First-principles data

At the r2SCAN+U level, rhombohedral CaNiPd<sub>3</sub>O<sub>8</sub> (space group No. 166) (T = 600 K) shows a frequency below which heat is carried (50%) of 81 cm-1 and a frequency below which heat is carried (90%) of 223 cm-1.
At the r2SCAN meta-GGA level, monoclinic Ca<sub>5</sub>P<sub>8</sub> (space group No. 12) shows a thermal expansion at 300 K (a) of 12.0 ppm/K, a thermal expansion at 300 K (b) of 10.2 ppm/K and a thermal expansion at 300 K (c) of 15.3 ppm/K.